crystal & symmetry & case & functional & remark & result \\
\hline
CsCu4Se3 & P4/mmm & - & G0W0@r2SCAN & - & G0W0 quasiparticle lifetime of electrons 2 eV above the Fermi level 9.3 fs; electron inelastic mean free path λ at 2 eV in the G0W0 approximation 4.3 nm; electron inelastic mean free path λ at 5 eV in the G0W0 approximation 1.3 nm; G0W0 quasiparticle lifetime of holes 2 eV below the Fermi level 1.5 fs; hot-hole inelastic mean free path λ$_h$ at 2 eV from one-shot GW 0.1 nm \\
BiGeTe$_3$ & R-3 & temperature: 600, bands: hse06, carriers: electrons, doping: 19 & r2SCAN's bands fitted to HSE06's (with spin-orbit coupling) & - & input bandgap (HSE06+SOC) 0.16 eV \\
rhenium ditelluride & P-1 & - & phonons at Γ and the response to a field (r2SCAN+rVV10) & - & static relative permittivity supplied to AMSET 15.7; effective polar phonon energy 22 meV \\
DyScSb & P4/nmm & - & r²SCAN & - & ΔH$_f$ -1.00 eV per atom \\
Pr4Mg5Ge6 & Cmc21 & - & Boltzmann equation in r2SCAN & without scattering by electrons; metallic, and in good metals electrons carry most of the heat; the lattice part leaves out scattering by electrons, so may be too high & highest-to-lowest directional ratio of lattice thermal conductivity κ$_l$ at room temperature obtained by solving the BTE with r2SCAN force constants 1.68; smallest eigenvalue of the κ$_L$ tensor at room temperature (r2SCAN-BTE) 2.17 W m-1 K-1; directionally averaged lattice contribution to the thermal conductivity at room temperature (DFT, r2SCAN) 2.67 W m-1 K-1 \\
titanium trisulfide & P2$_1$/m & - & r2SCAN+D4 & - & ΔH$_f$ -1.16 eV per atom \\
Bi$_2$OS$_2$ & P4/nmm & - & Meep, on r2SCAN+rVV10 with the gap of HSE06 & - & WGP ER (λ = 248 nm) 41.3 dB; WGP transmittance at 248 nm 40 % \\
Ba$_2$ScIrO$_6$ & Fm-3m & - & r2SCAN, with independent particles & - & optical constant k of the film at 248 nm 0.58; 248 nm refractive index (RI) of the film 2.56 \\
chalcopyrite ZnGeSb$_2$ & - & gap: G0W0, wavelength: 365, period: 100, width: 30, height: 150 & Meep, on r2SCAN with the gap of G0W0@r2SCAN & - & WGP ER (λ = 365 nm) 43.6 dB; WGP transmittance at 365 nm 61 % \\
Sm$_5$Pt$_2$Te$_2$ & Cmce & - & r²SCAN & - & density 9.24 g/cm^3; energy relative to the most stable decomposition products 16 meV/atom; total density of states (TDOS) at E$_F$ 0.71 per eV per atom \\
AgAuO$_2$ & P2$_1$/c & - & r²SCAN & - & ΔH$_f$ -0.22 eV per atom \\
Cu$_2$MoSe$_4$ & I-42m & - & rev-vdW-DF2 & - & ΔH$_f$ -0.31 eV per atom \\
tin disulfide & Fd-3m & - & r2SCAN+rVV10 & - & volume per atom 23.2 Å^3/atom \\
CuGaGeTe$_4$ & I-4 & - & r2SCAN's bands fitted to HSE06's (with spin-orbit coupling) & - & input bandgap (HSE06+SOC) 0.65 eV \\
Ba$_2$SrUO$_6$ & P2$_1$/c & - & r²SCAN & - & total magnetic moment per atom 0.00 μB/atom \\
antifluorite sodium oxide & - & - & DD-r2SCANH & - & lowest direct band-to-band transition energy minus band gap in DD-r2SCANH 0.00 eV \\
Th$_5$CSb$_3$ & P6$_3$/mcm & - & r2SCAN, from the optical spectrum & - & plasma frequency of the conduction electrons 3.02 eV \\
Bi$_3$GaTe$_6$ & R3m & - & HSE06+D3 & - & total magnetic moment per atom 0.00 μB/atom \\
BaCaMgP$_2$ & P3m1 & - & r²SCAN & - & calculated bandgap energy 1.76 eV \\
ilmenite-type CuVO$_3$ & R-3 & - & r2SCAN+U+rVV10 & - & density 5.42 g/cm^3; energy relative to the most stable decomposition products 4 meV/atom \\
beta-TiPt & - & - & r²SCAN & - & total magnetic moment per atom 0.00 μB/atom \\
SrCaP2 & P-62m & - & phonons at Γ and the response to a field (r2SCAN) & - & static relative permittivity supplied to AMSET 11.4; effective polar phonon energy 34 meV \\
TiTaSe & P4/nmm & - & r2SCAN+rVV10 & - & shear modulus G 49 GPa; elastic modulus (E) 119 GPa \\
Ti$_2$NbSn & Fm-3m & (210) slab & r²SCAN & - & work function 3.83 eV \\
La$_2$Pd$_3$Cu$_2$ & Cmcm & - & r²SCAN & - & density 8.48 g/cm^3; energy relative to the most stable decomposition products 58 meV/atom; E$_{coh}$ 4.57 eV per atom; total density of states (TDOS) at E$_F$ 0.41 per eV per atom \\
Pd13Te3 & Fd-3m & - & r²SCAN & - & plasma frequency anisotropy ω$_p$,mid/ω$_p$,max along the principal axes 1; fraction of incident solar radiation absorbed by a flat surface 38 %; visible light transmittance of a film 10 nm thick 32 %; localised surface plasmon Q factor (−ε$_1$/ε$_2$) for 633 nm light 0.37; optical reflectance for 633 nm light 59 %; polarization-dependent reflectance difference (633 nm) 0 points \\
GaC$_3$NH$_{12}$ & R3m & (01-12) slab & r2SCAN+rVV10 & may be polar & surface energy σ 0.28 J m⁻² \\
HfZrSb & I4/mmm & - & r²SCAN & - & bulk modulus B$_0$ 119 GPa \\
CuMg$_3$O$_4$ & I4/mcm & element: O & harmonic phonons in HSE06 (with PBEsol+U's Born charges) & - & per-axis RMS thermal displacement of O atoms at 0 K from HSE06 0.0518 Å; per-axis RMS thermal displacement of O atoms at 298 K from HSE06 0.066 Å \\
In2SnSe & I-42d & - & HSE06 & - & calculated bandgap energy 0.13 eV \\
zirconium digermanide & Cmcm & - & PBEsol & - & shear modulus G 80 GPa; elastic modulus (E) 197 GPa \\
RbMgAlF$_6$ & Imma & - & r2SCAN+rVV10 & - & ΔH$_f$ -3.77 eV per atom \\